Computed values

Formula; Symmetry; Functional; Real dielectric function ε_1(633 nm); Imaginary permittivity ε″ at 633 nm
Ni8Ge2Si; Immm; r²SCAN; -10; 17
GaPtV4; Cmc21; r²SCAN; 2.6; 32
ZnY2; Pnma; r²SCAN; -4.4; 18
Ni2CoW; I-4m2; r²SCAN; 16; 36
Zn2Ag2Mg; P4/mbm; r²SCAN; -25; 34
Ba3Rh4Si16; I4/mmm; r²SCAN; -1.1; 17
Ag3Au7Sn2; P2/m; r²SCAN; -19; 9.2
Zn2LaSb2; Cmcm; r²SCAN; 6.2; 27